Task: estimate the DFT-r2SCAN result for tin on the gallium site with added hydrogen near the interface of a-SiO2 on a-InGaZnO4 (a-InGaZnO4 side of interface 1, d = 6.3 Å) (remark: one site in one model; an unsure charge correction; not checked against measurements).
Answer: binding energy (positive if bound) relative to interstitial H 6.0 Å into the amorphous InGaZnO4 (Fermi level at the VBM of amorphous InGaZnO4) -0.07 eV, binding energy (positive if bound) relative to interstitial H 6.0 Å into the amorphous InGaZnO4 (Fermi level at mid-gap of amorphous InGaZnO4) -0.07 eV and binding energy (positive if bound) relative to interstitial H 6.0 Å into the amorphous InGaZnO4 (Fermi level at the CBM of amorphous InGaZnO4) -0.07 eV